Computed values

Within PET-OMAD-S (machine-learned potential), Au2AgIn in No. 123 (remark: without LO-TO splitting) is found to have a top optical phonon of 145 cm⁻¹.
Within DFT (PBEsol), GePb3C3Sn in No. 160 (remark: without LO-TO splitting) is found to have a top optical phonon of 582 cm⁻¹.
Within DFT (PBEsol), K2I3Cl in No. 2 (remark: doubtful) is found to have a hole mass (harmonic mean over directions) of 0.695 m_e.
TiMo2N in P4/nmm was studied in hybrid DFT (HSE06), where its energy of formation equals -0.82 eV per atom.
Within DFT (PBEsol), Nb4CuAgAl6 in C2/m (remark: without LO-TO splitting) is found to have a top optical phonon of 362 cm⁻¹.
Mg3Hg4S5Se2 in No. 160 was studied in r2SCAN+rVV10, where its energy of formation equals -0.80 eV per atom.
Within r2SCAN+D3(BJ), MoW3S12 in P4 is found to have an energy of formation of -0.49 eV per atom.
Within GAM, FeSi-type RuSi (under biaxial strain of -3% in the (111) plane, other dimensions fixed) is found to have an energy relative to the unstrained cell of 54.36 meV/atom and a mean in-plane stress, positive in tension of -23.98 GPa.
GaAlSe2 in No. 62 was studied in hybrid DFT (HSE06), where its calculated band gap equals 1.76 eV.
Within DFT (PBEsol), Rb2PdTe2 in Immm is found to have a volume of 34.2 Å³ per atom.
Within DFT (r2SCAN), VO3 in No. 166 (remark: doubtful) is found to have a mean distance to the nearest neighbour of 1.835 Å and a mean distance from the V site to its 6 nearest neighbours of 1.835 Å.
CeSn3O8 in No. 221 was studied in r2SCAN+rVV10, where its volume equals 11.5 Å³ per atom.
Hf4AlC2As in No. 187 was studied in DFT (PBEsol), where its lowest optical phonon at the zone centre (negative if imaginary) equals 64.01 cm⁻¹, its resistivity from phonons at 300 K (in the basal plane) equals 21.53 μΩ cm, its resistivity from phonons at 300 K (along c) equals 54.59 μΩ cm, its electron-phonon coupling constant λ equals 0.393 and its electrons' mean free path at 300 K equals 6.061 nm.
Within DFT (r2SCAN), Al4HfTiO10 in Amm2 is found to have a hole mass (harmonic mean over directions) of 1.066 m_e and a highest zone-centre vibration of the computed cell of 878.5 cm⁻¹.
Li3Al in No. 225 was studied in hybrid DFT (HSE06), where its calculated band gap equals 0.00 eV.
BaZn2Sb in No. 99 was studied in r2SCAN+D3(BJ), where its density of states within about 0.2 eV of the Fermi level equals 0.511 states/eV per atom and its mean Fermi velocity equals 4.102 10⁵ m/s.
Fr2ZnH4 in No. 139 was studied in r2SCAN+SOC, where its mean electron mass equals 0.33 electron masses.
Within r2SCAN+D3(BJ), Ba2Sr2CaO5 in No. 8 (remark: doubtful) is found to have a mean electron mass of 0.55 electron masses.
Within DFT (r2SCAN), Ba2MgAu in No. 123 is found to have a density of states within about 0.2 eV of the Fermi level of 0.983 states/eV per atom, a mean Fermi velocity of 4.087 10⁵ m/s, a Drude plasma energy (mean over directions) of 4.114 eV, a Drude plasma energy (in the basal plane) of 4.200 eV, a Drude plasma energy (along c) of 3.937 eV and a resistivity times mean free path, ρλ (mean over directions) of 14.69 10⁻¹⁶ Ω m².
Lu2SSe2 in No. 71 was studied in mTASK, where its calculated band gap equals 2.33 eV.
Ca3Zr2TiN6 in No. 12 was studied in DFT (PBEsol), where its bulk modulus equals 179 GPa.
Co4Ti3Fe in Im-3m (on the lattice of Co4Mn3Fe) was studied in SevenNet-l3i5 (machine-learned potential), where its lowest optical phonon at the zone centre (negative if imaginary) equals -98.59 cm⁻¹.
VReS3Te in No. 156 (same cell size and shape as MoReS3Te) was studied in rVV10, where its net moment equals 0.11 μB per atom.
Within TPSS, RbNaCdSe2 in No. 119 is found to have a hole mass (harmonic mean over directions) of 0.586 m_e.
Within DFT (r2SCAN), Nb3Fe in No. 225 (same cell size and shape as Nb3Ru) is found to have a mean distance to the nearest neighbour of 2.785 Å and a mean distance from the Fe site to its 8 nearest neighbours of 2.785 Å.
Ba2Ag2In in No. 71 was studied in DFT (r2SCAN), where its energy of formation equals -0.38 eV per atom.
Within PET-MAD-S 1.6+D3(BJ) (machine-learned potential), KCsLiVTe4 in No. 82 is found to have a volume of 37.4 Å³ per atom.
In the lab, unstrained BaZrO3 (Pm-3m) shows a static permittivity of 40 (ceramic, at 7 GHz). Within DFT (r2SCAN), cubic perovskite BaZrO3 (-2% [001] uniaxial strain) is found to have a static permittivity of 60.9.
Within mBEEF, RbAgBr2 in No. 129 is found to have a mean electron mass of 0.33 electron masses.
RhPtAl2 in No. 123 was studied in DFT (PBEsol) (remark: without LO-TO splitting), where its top optical phonon equals 328 cm⁻¹.
Within DFT (PBEsol), Ba6ZrSe5S3 in No. 42 (remark: without LO-TO splitting) is found to have a top optical phonon of 257 cm⁻¹.
Within DFT (r2SCAN), Mg2CdHg4S7 in R3m (+1.5% biaxial strain in the (0001) plane, other dimensions held) (remark: without LO-TO splitting) is found to have a top optical phonon of 368 cm⁻¹.